Calculated properties

According to MS0, monoclinic ordered KHf0.5Ti0.5S2 [P2/m] (remark: doubtful: it includes the strain energy of another functional's geometry) has a ΔE_mix vs. R-3m KHfS2 and R-3m KTiS2 of -10.57 meV per atom.